Simulation summary

YAG (Y3Al5O12) (Ia-3d, #230), Ge replacing Al (GeAl), at the 24d position, 4 × O at ⟨d⟩ = 1.77 Å, all Δμ = 0 relative to the elements / r2SCAN with HSE06 band edges (remark: not checked against measurements) / formation energy (E_F = E_g/2): 3.65 eV / ground-state defect charge for E_F − E_V = E_g/2: 1 e
clean Ru(0001), reaction HfCp(NMe2)3 → C11H22HfN3* + H* (by C-H scission; HfCp(NMe2)3 = (cyclopentadienyl)tris(dimethylamido)hafnium) at a full inhibitor layer of (dimethylamino)trimethylsilane (bound by SiMe3(NMe2) → SiC5H14N* + ½ H2; 1.9 per nm²), surface cell area 1.57 nm², p = 10 Pa / transition-state theory on r2SCAN+rVV10 (remark: not checked against measurements; an unconfirmed saddle; assumes that the H is carried off; the inhibitors move aside, over an unknown barrier; with estimated vibrations) / log10(r_net / s⁻¹) per site at 150 °C, competing reactions neglected: -9.8 / log10(r_net / s⁻¹) per site at 250 °C, competing reactions neglected: -9.3 / log10(r_net / s⁻¹) per site at 350 °C, competing reactions neglected: -8.9
near-interface Si dangling bond backed by three O, SiO2 on Si(001), 3.1 Å into the amorphous SiO2 from interface 1, total charge +1, reaction: Si-H + H on an anion → bare Si + H2 / r2SCAN (remark: one path at one site in one model; the H2 is bound to the site; the same calculation in HSE06 missed its lab check) / E_IS − [E(DB⁰) + E(H2, gas) + E(h⁺ at Si VBM)]: -0.93 eV / energy at the top of the reaction barrier, taking an isolated uncharged dangling bond plus free H2 plus a hole at the silicon valence-band top as zero: 0.10 eV / E_FS relative to isolated DB⁰ + H2(g) + h⁺ at the Si VBM: -0.07 eV
gaseous WOCl4(NH2Me) / PBE0-D3(BJ) / W-O bond distance, center to ligand: 1.673 Å / closest W-Cl separation between the central atom and its ligands: 2.298 Å / longest W–Cl distance from central atom to ligand: 2.309 Å / W-N bond distance, center to ligand: 2.428 Å / q_IAO of the central W: 1.54 e / QTAIM atomic charge q(W) at the central atom: 2.73 e
fluorinated w-ZnO(0001) (5.6 bridging F nm⁻²) after O → 2 F substitution at 1.8 O sites nm⁻², reaction O(surface) + 2 HF(g) → 2 F(surface) + H2O(g), cell area 1.08 nm² / RPBE//r2SCAN+rVV10 (remark: not checked against measurements; a rebuilt layer, which a real surface needn't reach; the polar slab has an unscreened field) / mean energy of reaction for building up this coverage from zero: -1.30 eV / ΔE_r averaged over the coverage interval starting at 0.9 nm⁻² and ending at this coverage: -1.24 eV
Re2Al (I4/mmm, #139), 0.2 at% Re above stoichiometry / RPBE + transition-state theory with r2SCAN vibrations (remark: the same calculation in r2SCAN missed its lab check on diffusion in compounds; a lower path may exist) / diffusion activation energy Q of Al in the c direction at 300 °C (net atomic transport, not tracer): 5.86 eV / lg D of Al parallel to c at 100 °C, mass-transport diffusivity rather than tracer diffusivity, D in cm² s⁻¹: -79.8 / lg D of Al parallel to c at 300 °C, mass-transport diffusivity rather than tracer diffusivity, D in cm² s⁻¹: -52.2 / lg D of Al parallel to c at 400 °C, mass-transport diffusivity rather than tracer diffusivity, D in cm² s⁻¹: -44.6
the reaction Co(CH2CHCH2)(CO)3* → Co(CH2CHCH2)(CO)2* + CO* on Co/Si-terminated CoSi(100) precovered with 3.8 CO per nm², 1.56 nm² cell / RPBE//rev-vdW-DF2 (remark: an adsorbed state may be short-lived; the barrier may be too high, as the path starts above the reactants' lowest state; an earlier saddle may be higher) / activation barrier for the back reaction starting from separately adsorbed products: 2.33 eV
WSi2 film grown by thermal ALD from successive WOCl4, SiHCl3 and H2 exposures, in that order, on Si-terminated tetragonal-phase WSi2(112), doses: 10 Pa for 2 s then 100 Pa for 10 s then 100 Pa for 10 s, with 5 s purges / a mean-field microkinetic model on r2SCAN+rVV10//rev-vdW-DF2 (worse than guessing on published processes) (remark: this model missed its lab check; some by-products' volatility is assumed; saturation is unsure, as dense layers rebuild the surface; no growth of WSi2, with solid SiO2 favoured; that may be false, as this functional puts deposition too far uphill; not yet steady) / net Si gain per ALD cycle at a substrate temperature of 200 °C: -0.0052 atoms/nm² / net W gain per ALD cycle at a substrate temperature of 200 °C: 0.00 atoms/nm² / net Si gain per ALD cycle at a substrate temperature of 300 °C: -0.059 atoms/nm² / net W gain per ALD cycle at a substrate temperature of 300 °C: 0.00 atoms/nm²
isolated neutral C–Hg atom pair, collision: head-on, energy: CM frame, electronic state: lowest found / scalar-relativistic CCSD(T) (remark: not checked against measurements) / classical turning point at 1000 eV: 0.4574 Å / classical turning point at 3000 eV: 0.3031 Å
CaNi2Ge2 (I4/mmm, #139), r2SCAN lattice parameters and atomic positions / LAK + Boltzmann transport with a constant mean free path (remark: the same calculation in r2SCAN missed its lab check) / normal Hall coefficient at 295 K (low field along a, negative for n-type conduction): 0.245 ×10⁻¹⁰ m³/C / low-field ordinary Hall coefficient R_H at 295 K for B ∥ c: 0.926 ×10⁻¹⁰ m³/C / low-field ordinary Hall constant at 295 K, averaged over field directions (positive if hole-like): 0.472 ×10⁻¹⁰ m³/C
gas-phase dissociative ionization e⁻ + PH2(OSiMe3) → PH(OSiMe3)⁺ + H + 2 e⁻ / ωB97M-V//ωB97X-D3(BJ) (remark: not checked against measurements) / 0 K thermochemical limit for the reaction: 10.59 eV
gaseous CuO, 10 Pa in 100 Pa N2 / unimolecular rate theory on PBE0-D3(BJ) (remark: the same calculation in ωB97M-V missed its lab check on main-group rates) / log10 of the upper limit to the total single-step unimolecular decomposition rate in s⁻¹ at 100 °C: -30.3 / log10 of the upper limit to the total single-step unimolecular decomposition rate in s⁻¹ at 200 °C: -22.5 / log10 of the upper limit to the total single-step unimolecular decomposition rate in s⁻¹ at 300 °C: -17.4 / log10 of the upper limit to the total single-step unimolecular decomposition rate in s⁻¹ at 400 °C: -13.8
gas-phase reaction SnMe3Et → SnMe2Et + Me / ωB97M-V//PBE0-D3(BJ) / bond dissociation enthalpy at 298 K: 293.3 kJ/mol / free energy change ΔG for the reaction at 298 K, 1 bar: 247 kJ/mol / free energy change ΔG for the reaction at 500 K, 1 bar: 214 kJ/mol / free energy change ΔG for the reaction at 700 K, 1 bar: 181 kJ/mol
amorphous GaZnO_x (Ga/Zn = 1/1), O atom (bonded to 2 Ga and 2 Zn; to 2 Ga and 1 Zn without the defect; 2.50 Å from the defect) at an O vacancy holding one H (charge -1; as H on metal; the missing O was bonded to 1 Ga and 3 Zn; nearest metals Ga at 1.5 Å, Zn at 1.7 Å, Zn at 1.8 Å, Zn at 2.0 Å and Ga at 3.3 Å) / r2SCAN (remark: such values missed their lab check; a learned potential made the glass; metals trap two of the electrons, and in HSE06 such forms are almost never as stable as charge +1) / ¹⁷O C_Q: 4.94 MHz / quadrupolar asymmetry: 0.88
gaseous TaF2Cl2, name: dichlorodifluorotantalum / ωB97X-D3(BJ) / ZPE correction: 0.178 eV / lowest harmonic vibrational wavenumber: 76 cm⁻¹ / largest harmonic wavenumber: 686 cm⁻¹
β-Ga2O3 (C2/m, #12), H–N complex (H_i–N_O), charge +1, spin 1/2, on the O site with 3 Ga at a mean 1.87 Å, about C1 symmetry, nucleus: H with 1 O at 1.05 Å, part of the defect, 3.29 Å from the atom with the most spin / HSE06 (remark: this charge is never the stable one) / ¹H isotropic hyperfine coupling constant: 0.05 MHz / ¹H dipolar hyperfine coupling T (A∥ = a_iso + 2T): 1.95 MHz / N↑ − N↓ in the atom's Voronoi cell: 0.000 electrons
the reaction CH3C(C)CH2* → CH2C(C)CH2* + H* on Mo/N-terminated β-Mo2N(001) / RPBE//rev-vdW-DF2 (remark: not checked against measurements) / energy change of the surface reaction, each species adsorbed on its own: -0.38 eV
Al3Nb (I4/mmm, #139), Nb on Al's site paired with interstitial Al, lowest-energy structure identified, Al3Ti-type (D0_22) host / r2SCAN + dilute-defect thermodynamics (remark: not checked against measurements) / apparent activation energy of defect formation at 300 °C in the perfectly stoichiometric compound: 6.41 eV / apparent defect formation energy at 300 °C, 0.2 at.% excess Al: 8.28 eV / apparent defect formation energy at 300 °C, 0.2 at.% excess Nb: 5.02 eV
clean GaN(10-10) slab, surface Ga atom (bonded to 3 N, and to N of the adsorbate; level with the adsorbate-free surface's top heavy atom; Ga-N 1.92 to 1.95 Å, Ga-adsorbate N 2.02 Å; one of 2 alike) beside the adsorbed product of the step Hf(NMe2)4 → Hf(NMe2)3* + NMe2*, surface concentration Γ = 1.01 nm⁻² / PBEsol ΔSCF on r2SCAN+rVV10 geometries (remark: its lab check passed, but had no case like this; the product may have lower forms) / ΔBE(Ga 2p3/2) vs. the substrate peak: 0.46 eV
the Σ13 (320)[001] symmetric tilt grain boundary in rock-salt HfN / r2SCAN / nearest-neighbor Hf-Hf distance (shortest): 2.85 Å / d_min(Hf-N): 2.10 Å / nearest-neighbor N-N distance (shortest): 2.85 Å
amorphous indium gallium zinc oxide with an atomic ratio of In:Ga:Zn = 5:1:6, O atom (bonded to 2 In and 2 Zn; 3.52 Å from the defect) at an O vacancy (charge 0; the missing O was bonded to 1 In and 3 Zn; nearest metals In at 1.5 Å, Zn at 1.5 Å, Zn at 2.4 Å, Zn at 2.9 Å and In at 3.5 Å) / LAK on r2SCAN geometries (remark: such values missed their lab check; a learned potential made the glass; it may ionize in a larger cell) / ¹⁷O C_Q: 2.66 MHz
gaseous CH2C(OH)CHCO, 10 Pa in 100 Pa N2 / unimolecular rate theory on ωB97M(2)//PBE0-D3(BJ) (remark: the same calculation in ωB97M-V missed its lab check on main-group rates; faster routes may be missing; the fastest channel needs a change of spin, so may be far slower; a species has a lower, rearranged form) / log10 of the upper limit to the total single-step unimolecular decomposition rate in s⁻¹ at 100 °C: -21.8 / log10 of the upper limit to the total single-step unimolecular decomposition rate in s⁻¹ at 200 °C: -13.3 / log10 of the upper limit to the total single-step unimolecular decomposition rate in s⁻¹ at 300 °C: -7.8 / log10 of the upper limit to the total single-step unimolecular decomposition rate in s⁻¹ at 400 °C: -4.0 / conservative (lower-bound) decomposition temperature, total one-step unimolecular rate of 0.01 s⁻¹: 475 °C
gaseous PF5, name: phosphorus pentafluoride / B2GP-PLYP-D3(BJ)//ωB97X-D3(BJ) (remark: not checked against measurements) / AIE (cation is a loosely bound fragment complex): 12.95 eV / adiabatic electron affinity (AEA): 0.95 eV / first VDE of the corresponding monoanion: 3.21 eV
free-standing wurtzite (P6_3mc) AlN(10-10) slab with 6 cation layers, in-plane lattice constants optimized, areas taken before relaxation, unpassivated / HSE06 on r2SCAN+rVV10 geometries (remark: not checked against measurements; the k-mesh can miss a band edge) / ionisation energy I (mean of top and bottom faces): 6.29 eV / mean electron affinity of the two faces: 2.34 eV / computed band gap E_g (counting any surface states): 3.95 eV